Computed values

[r²SCAN+U] Tl2Ni3F8 in C2/m: volume = 16.0 Å³ per atom
[r²SCANh] kesterite Ag2ZnSiSe4: volume = 24.1 Å³ per atom
[AMSET without the carriers' screening of phonons (r²SCAN's bands fitted to HSE06's, with spin-orbit coupling)] Sn4TeS3 in Pm, temperature: 600, bands: hse06, carriers: electrons, doping: 19: Seebeck coefficient with 10¹⁹ electrons per cm³ at 600 K by AMSET = -374 μV/K, peak power factor with electrons at 600 K by AMSET = 30.8 μW/(cm K²), peak power factor with electrons at 600 K by AMSET along the best axis = 56.5 μW/(cm K²), ratio of the best axis's peak power factor with electrons at 600 K by AMSET to the worst axis's at that doping = 2.6, peak figure of merit with electrons at 600 K for an assumed lattice = 0.69
[HSEsol] Rb2Te2 in #55: static dielectric constant = 8.8
[DFT (r2SCAN)] olivine-type Ca2GeS4, (210) facet: surface energy = 0.64 J/m²
[r²SCAN with independent particles and HSE06's gap, at long wavelengths] magnesium cyanamide (MgCN2) in #166: long-wave birefringence by independent particles = 0.701, long-wave refractive index by independent particles = 1.88
[DFT (r2SCAN)] FeAlSi in #107: formation energy = -0.23 eV per atom
[DFT (r2SCAN)] ZrPd2P2 in P-3m1: phonon-limited resistivity at 300 K along the best direction in r2SCAN, with any correction for spin-orbit coupling = 20.94 μΩ cm
[DFT (r2SCAN)] SrSc2S4 in #62, (100) facet: ionization potential = 5.02 eV
[hybrid DFT (HSE06)] Sr3Al2As4 in C2/c: calculated least direct gap = 1.78 eV
[phonons alone in r²SCAN, at 300 K] Y5HfN5 in #12: mean free path of electrons at 300 K in r2SCAN = 6.4 nm
[r²SCAN+U] Ag2CuFeO4 in P2/m: density = 6.85 g/cm³, energy above competing phases = 20 meV/atom
[DFT (r2SCAN)] Zn2GeS4 in #121: electronic permittivity by r2SCAN = 5.46
[DFT (r2SCAN)] Er5As4Se in #71: shear modulus = 62 GPa, Young's modulus = 150 GPa
[DFT (r2SCAN)] Ag2CdGeS4 in Pna21, (100) surface: ionization potential = 5.94 eV
[Boltzmann equation in r²SCAN, with Cd's mass set to 24.3] spinel cadmium thioaluminate, temperature: 300, mass of: Cd, mass: 24.3: share of the lattice thermal conductivity that is tunnelling between modes at 300 K by the Boltzmann equation in r2SCAN, with one element's mass changed = 7.00 %, share of the heat-carrying phonons' scattering that is by four-phonon collisions at 300 K by the Boltzmann equation in r2SCAN, with one element's mass changed = 4.0 %, free path beyond which half of the heat is carried at 300 K by the Boltzmann equation in r2SCAN, with one element's mass changed = 73.1 nm, lattice thermal conductivity along a at 300 K by the Boltzmann equation in r2SCAN, with one element's mass changed = 9.15 W/(m K), lattice thermal conductivity along b at 300 K by the Boltzmann equation in r2SCAN, with one element's mass changed = 9.15 W/(m K), lattice thermal conductivity along c at 300 K by the Boltzmann equation in r2SCAN, with one element's mass changed = 9.15 W/(m K)
[HSE06 with independent particles, at long wavelengths] stannite Cu2ZnSiTe4: long-wave birefringence by independent particles on HSE06's bands = 0.090, long-wave refractive index by independent particles on HSE06's bands = 2.96
[Boltzmann equation in r²SCAN] MgBeSi2P4 in #82: share of the lattice thermal conductivity that is tunnelling between modes at 300 K by the Boltzmann equation in r2SCAN = 0.25 %, ratio of the best direction's lattice thermal conductivity to the worst's at 300 K by the Boltzmann equation in r2SCAN = 1.03, lattice thermal conductivity in its worst direction at 300 K by the Boltzmann equation in r2SCAN = 35.90 W/(m K), mean width of the phonons, as a share of their frequency, at 300 K by the Boltzmann equation in r2SCAN = 0.41 %, mean lattice thermal conductivity at 300 K by the Boltzmann equation in r2SCAN = 36.26 W/(m K)
[DFT (r2SCAN)] Sc3GeN2 in P-3m1: calculated band gap = 0.00 eV
[r²SCANh] Sr4Nb2O9 in #176: calculated least direct gap = 5.34 eV, density = 4.83 g/cm³, energy above competing phases = -6 meV/atom
[hybrid DFT (HSE06)] SbO(PO4) in #19, temperature: 300: lattice thermal conductivity in its best direction at 300 K by the Boltzmann equation in HSE06 = 9.00 W/(m K), mean lattice thermal conductivity with one isotope of each element at 300 K by the Boltzmann equation in HSE06 = 5.70 W/(m K), share of the heat-carrying phonons' scattering that is by four-phonon collisions at 300 K by the Boltzmann equation in HSE06 = 17.1 %, free path beyond which half of the heat is carried at 300 K by the Boltzmann equation in HSE06 = 39.4 nm, lattice thermal conductivity along a at 300 K by the Boltzmann equation in HSE06 = 9.00 W/(m K), lattice thermal conductivity along b at 300 K by the Boltzmann equation in HSE06 = 3.31 W/(m K)
[r²SCAN+rVV10] Ag2HgGeTeS3 in #8, (010) facet: surface energy = 0.46 J/m²
[DFT (r2SCAN)] LiMg6 in #148: bulk modulus = 36 GPa
[hybrid DFT (HSE06)] AgAsO2 in Pbca: calculated least direct gap = 3.19 eV, calculated band gap with spin-orbit coupling = 3.15 eV